1. NbPdGe in P-62m, neutral interstitial H atom, supercell size: 27 atoms, reference: pure elements: SevenNet-0 (machine-learned potential) defect formation energy 0.00 eV
2. SrGe2 in R-3m, neutral missing Sr atom, in the germanium-rich limit, using a cell of 24 atoms: PET-OMAD-S (machine-learned potential) defect formation energy 0.89 eV
3. Pb2Cd2SnSe5 in R-3m: PET-OMAD-S (machine-learned potential) elastic constant C44 29.49 GPa, Poisson's ratio (Hill average) 0.332, longitudinal speed of sound in a polycrystal 3.334 km/s, transverse speed of sound in a polycrystal 1.671 km/s, elastic Debye temperature 189.7 K
4. Ni2AuIn in P6mm: GGA-PBEsol calculated band gap 0.00 eV
5. Ti2SnN(11-20) in P63/mmc, 6.3 Å thick: HSE03 calculated band gap 0.00 eV
6. Ni5Sn in R32, neutral Sn on the Ni site (next to 10 Ni and 2 Sn), 24-atom supercell: GGA-PBEsol density of states within about 0.4 eV of the Fermi level 1.230 states/eV per atom, largest spin moment on one atom 0.000 μB
7. Au2In3Sb in P-4m2: GGA-PBEsol energy of formation -0.18 eV per atom
8. Zr3RuO(110) in Cmcm, 12.6 Å thick: HSE12 work function 3.30 eV
9. IrRhAl2 in Fm-3m, (110) surface, 4.2 Å film: BEEF-vdW density of states within about 0.2 eV of the Fermi level 0.641 states/eV per atom
10. NbPd4(100) in I4/m, 15.6 Å thick: DFT-LDA calculated band gap 0.00 eV
11. SnSi6C(010) in Cm, 3.6 Å thick: rev-vdW-DF2 (remark: doubtful: it includes the strain energy of another functional's geometry) surface energy 0.97 J/m²
12. La4CoBi2 in I4/mmm: HISS density of states within about 0.2 eV of the Fermi level 0.596 states/eV per atom
13. α-cristobalite SiO2 in P41212, Pb substituting for Si, 1 in 8: r²SCAN substitution energy 7.72 eV
14. NiCu in P63/mmc: GGA-PBEsol lattice constant a 2.469 Å, lattice constant c 8.161 Å, density 9.424 g/cm³, mean distance to the nearest neighbour 2.469 Å, shortest distance between two atoms 2.469 Å
15. ordered Mg0.2Hg0.8Te(010) in R3m, 9.2 Å thick: HSE calculated smallest direct gap 1.574 eV
16. Mg8Bi in I4/mmm, (100) surface, 4.9 Å film: MS-PBEl (remark: doubtful: it includes the strain energy of another functional's geometry) surface energy 0.75 J/m²